First-principles data

Within r²SCAN, Ca3AgZn2 (space group P4/mmm) is found to have a ρλ along the worst axis of 11.5 ×10⁻¹⁶ Ω m².
Within r²SCAN+rVV10, CaIn2SnBi2 intermetallic (space group #26) is found to have a ρλ along the worst axis of 42.2 ×10⁻¹⁶ Ω m².
Y4In3Al (space group P4/mmm) was studied in r²SCAN, where its ρλ along the worst axis equals 38.6 ×10⁻¹⁶ Ω m².
tungsten molybdenum nickel phosphide (WMoNiP3) (space group #12) was studied in r²SCAN, where its ρλ along the worst axis equals 29.7 ×10⁻¹⁶ Ω m².
Within r²SCAN, Ce2Ni3Os (space group R-3m) is found to have a ρλ along the worst axis of 12.8 ×10⁻¹⁶ Ω m².
Mn2FeAl intermetallic (space group #44) was studied in r²SCAN, where its ρλ along the worst axis equals 61.8 ×10⁻¹⁶ Ω m².
Within r²SCAN, Sc3HfZr intermetallic (space group #12) is found to have a ρλ along the worst axis of 25.1 ×10⁻¹⁶ Ω m².
LiSmSn intermetallic (space group #186) was studied in r²SCAN, where its ρλ along the worst axis equals 81.8 ×10⁻¹⁶ Ω m².
Within r²SCAN, NbV3Mo2 (space group P4/mmm) is found to have a ρλ along the worst axis of 10.4 ×10⁻¹⁶ Ω m².
TlS (space group R-3m) was studied in r²SCAN+rVV10, where its ρλ along the worst axis equals 294 ×10⁻¹⁶ Ω m².
copper gallium selenide (CuGa2Se4) (space group #111) was studied in r²SCAN, where its ρλ along the worst axis equals 41.8 ×10⁻¹⁶ Ω m².
Within r²SCAN, TaRhCu2 intermetallic (space group #119) is found to have a ρλ along the worst axis of 39.8 ×10⁻¹⁶ Ω m².